Calculated properties

Formula & System & Method & Remark & Result \\
\hline
aqueous dissociation ([Zn(NH$_3$)(H$_2$O)$_5$]^2+ = [Zn(NH$_3$)(OH)(H$_2$O)$_3$]^+ + H$_2$O + H^+) & - & ωB97M-V/C-PCM//B3LYP-D4 with no outer waters and a literature proton hydration energy & the same calculation in ωB97M-V/SMD missed its lab check & pKa (25 °C) 6.5 \\
C$_8$H$_6$O$_4$(aq) ⇌ H⁺(aq) + C$_8$H$_5$O$_4$⁻(aq) & ligand, in any protonation state: phthalate & ωB97M-V/C-PCM//B3LYP-D4 with no outer waters and a literature proton hydration energy & the same calculation in ωB97M-V/SMD missed its lab check & pKa (25 °C) 6.1 \\
solution-phase ionization [MoOF(OH)$_3$]⁻ + H$_2$O ⇄ [MoOF(OH)$_4$]²⁻ + H⁺ (solvent: water) & - & ωB97M-V/C-PCM//B3LYP-D4 with no outer waters and a literature proton hydration energy & the same calculation in ωB97M-V/SMD missed its lab check & pKa (25 °C) 20.3 \\
reaction [MnCl(H$_2$O)$_5$]²⁺ ⇌ [MnCl(OH)(H$_2$O)$_4$]⁺ + H⁺ in aqueous solution & - & r²SCAN-D4/SMD//B3LYP-D4 with 12 explicit outer waters & the same calculation in ωB97M-V/SMD missed its lab check; the method's mean absolute error on like measurements is 2.6 log units & pKa (25 °C) -1.3 \\
protolytic equilibrium [Hf(C$_2$O$_4$)(OH)$_2$(H$_2$O)$_3$] ⇌ H⁺ + [Hf(C$_2$O$_4$)(OH)$_3$(H$_2$O)]⁻ + H$_2$O in aqueous medium & ligand, in any protonation state: oxalate & PBE0-D3(BJ)/SMD//B3LYP-D4 with 12 explicit outer waters & the same calculation in ωB97M-V/SMD missed its lab check; the method's mean absolute error on like measurements is 2.2 log units & pKa (25 °C) 5.2 \\
the aqueous equilibrium [Sc(OH)(H2O)5]²⁺ ⇌ [Sc(OH)2(H2O)4]⁺ + H⁺ & - & ωB97M-V/SMD//B3LYP-D4 with no outer waters and a literature proton hydration energy & this method missed its lab check; the method's mean absolute error on like measurements is 4.1 log units; a structure keeps a stray imaginary mode & pKa (25 °C) 2.6; standard molar Gibbs energy of reaction at 25 °C 15.0 kJ mol⁻¹ \\
[Ni(OH)$_2$(H$_2$O)$_4$] = [Ni(OH)$_3$(H$_2$O)$_3$]⁻ + H⁺ in aqueous solution & - & r²SCAN-D4/SMD//B3LYP-D4 with no outer waters and a literature proton hydration energy & the same calculation in ωB97M-V/SMD missed its lab check; the method's mean absolute error on like measurements is 4.0 log units & pKa (25 °C) 15.2 \\
acid dissociation [MoO$_2$Cl(OH)(H$_2$O)$_2$] ⇌ [MoO$_3$Cl]⁻ + H⁺ + 2 H$_2$O in water & - & r²SCAN-D4/SMD//B3LYP-D4 with no outer waters and a literature proton hydration energy & the same calculation in ωB97M-V/SMD missed its lab check; the method's mean absolute error on like measurements is 4.0 log units & pKa (25 °C) -3.2 \\
acid dissociation [WO$_2$(OH)$_2$(H$_2$O)$_2$] ⇌ [WO$_3$(OH)]⁻ + H⁺ + 2 H$_2$O in water & - & LC-ωPBE-D3(BJ)/SMD//B3LYP-D4 with no outer waters and a literature proton hydration energy & the same calculation in ωB97M-V/SMD missed its lab check; the method's mean absolute error on like measurements is 4.1 log units & pKa (25 °C) 1.3 \\
aqueous dissociation ([Fe(NH$_3$)(H$_2$O)$_5$]^2+ = [Fe(NH$_3$)(OH)(H$_2$O)$_3$]^+ + H$_2$O + H^+) & - & r²SCAN-D4/SMD//B3LYP-D4 with no outer waters and a literature proton hydration energy & the same calculation in ωB97M-V/SMD missed its lab check; the method's mean absolute error on like measurements is 4.0 log units & pKa (25 °C) 7.9 \\
reaction [Cr(H$_2$PO$_4$)(H$_2$O)$_5$]²⁺ ⇌ [Cr(HPO$_4$)(H$_2$O)$_5$]⁺ + H⁺ in aqueous solution & ligand, in any protonation state: phosphate & PBE0-D3(BJ)/SMD//B3LYP-D4 with 12 explicit outer waters & the same calculation in ωB97M-V/SMD missed its lab check; the method's mean absolute error on like measurements is 2.2 log units & pKa (25 °C) -2.9 \\
reaction [In(NO$_3$)(H$_2$O)$_5$]²⁺ ⇌ [In(NO$_3$)(OH)(H$_2$O)$_4$]⁺ + H⁺ in aqueous solution & ligand, in any protonation state: nitrate & ωB97M-V/SMD//B3LYP-D4 with no outer waters and a literature proton hydration energy & this method missed its lab check; the method's mean absolute error on like measurements is 4.1 log units & pKa (25 °C) -1.1; standard molar Gibbs energy of reaction at 25 °C -6.4 kJ mol⁻¹ \\
[Ti(H$_2$O)$_6$]3+ = [Ti(OH)(H$_2$O)$_5$]2+ + H+ (aqueous) & - & PBE0-D3(BJ)/SMD//B3LYP-D4 with 12 explicit outer waters & the same calculation in ωB97M-V/SMD missed its lab check; the method's mean absolute error on like measurements is 2.2 log units & pKa (25 °C) 0.3 \\
the aqueous equilibrium C2H3N3 ⇌ C2H2N3⁻ + H⁺ & ligand, in any protonation state: 1,2,4-triazole & ωB97M-V/SMD//B3LYP-D4 with 12 explicit outer waters & the method's mean absolute error on like measurements is 1.1 log units & pKa (25 °C) 9.7; standard molar Gibbs energy of reaction at 25 °C 55.4 kJ mol⁻¹ \\
the aqueous equilibrium C4H6O6 ⇌ C4H5O6⁻ + H⁺ & ligand, in any protonation state: L-tartrate & r²SCAN-D4/SMD//B3LYP-D4 with no outer waters and a literature proton hydration energy & the same calculation in ωB97M-V/SMD missed its lab check; the method's mean absolute error on like measurements is 3.4 log units & pKa (25 °C) 3.1 \\
[Ru(C$_2$H$_8$N$_2$)(H$_2$O)$_4$]3+ = [Ru(C$_2$H$_8$N$_2$)(OH)(H$_2$O)$_3$]2+ + H+ (aqueous) & ligand, in any protonation state: ethylenediamine & r²SCAN-D4/SMD//B3LYP-D4 with no outer waters and a literature proton hydration energy & the same calculation in ωB97M-V/SMD missed its lab check; the method's mean absolute error on like measurements is 4.0 log units & pKa (25 °C) -4.9 \\
the aqueous equilibrium [MoOCl(OH)3(H2O)]⁻ ⇌ [MoO2Cl(OH)2]²⁻ + H2O + H⁺ & - & ωB97M-V/SMD//B3LYP-D4 with 12 explicit outer waters & this method missed its lab check; the method's mean absolute error on like measurements is 1.6 log units & pKa (25 °C) 12.5; standard molar Gibbs energy of reaction at 25 °C 71.2 kJ mol⁻¹ \\
[As(OH)$_2$(H$_2$O)]⁺(aq) = [As(OH)$_3$](aq) + H⁺(aq) & - & ωB97M-V/SMD//B3LYP-D4 with 12 explicit outer waters & this method missed its lab check; the method's mean absolute error on like measurements is 1.6 log units; a structure keeps a stray imaginary mode & pKa (25 °C) -1.7; standard molar Gibbs energy of reaction at 25 °C -9.9 kJ mol⁻¹ \\
protolytic equilibrium [MoO$_2$(H$_3$SiO$_4$)$_2$(H$_2$O)$_2$] ⇌ H⁺ + [MoO$_2$(H$_3$SiO$_4$)$_2$(OH)]⁻ + H$_2$O in aqueous medium & ligand, in any protonation state: silicate & r²SCAN-D4/SMD//B3LYP-D4 with 12 explicit outer waters & the same calculation in ωB97M-V/SMD missed its lab check; the method's mean absolute error on like measurements is 2.6 log units & pKa (25 °C) 4.4 \\
[Pd(OH)(H$_2$O)$_3$]⁺(aq) = [Pd(OH)$_2$(H$_2$O)$_2$](aq) + H⁺(aq) & - & r²SCAN-D4/SMD//B3LYP-D4 with no outer waters and a literature proton hydration energy & the same calculation in ωB97M-V/SMD missed its lab check; the method's mean absolute error on like measurements is 4.0 log units & pKa (25 °C) 2.8 \\
the aqueous equilibrium [MoO2(C2HO4)2(H2O)2] ⇌ [MoO2(C2H2O4)(C2O4)(OH)]⁻ + H2O + H⁺ & ligand, in any protonation state: oxalate & ωB97M-V/C-PCM//B3LYP-D4 with no outer waters and a literature proton hydration energy & the same calculation in ωB97M-V/SMD missed its lab check & pKa (25 °C) -11.9 \\
the aqueous equilibrium [TeF6(OH)]⁻ ⇌ [TeOF6]²⁻ + H⁺ & - & r²SCAN-D4/SMD//B3LYP-D4 with no outer waters and a literature proton hydration energy & the same calculation in ωB97M-V/SMD missed its lab check; the method's mean absolute error on like measurements is 4.0 log units & pKa (25 °C) 3.4 \\
ionization equilibrium [OsO$_4$] + H$_2$O ⇌ H⁺ + [OsO$_4$(OH)]⁻ in water & - & ωB97M-V/C-PCM//B3LYP-D4 with no outer waters and a literature proton hydration energy & the same calculation in ωB97M-V/SMD missed its lab check & pKa (25 °C) 15.2 \\
the aqueous equilibrium [Co(HSO4)(H2O)5]⁺ ⇌ [Co(SO4)(H2O)5] + H⁺ & ligand, in any protonation state: sulfate & ωB97M-V/C-PCM//B3LYP-D4 with no outer waters and a literature proton hydration energy & the same calculation in ωB97M-V/SMD missed its lab check & pKa (25 °C) -4.7 \\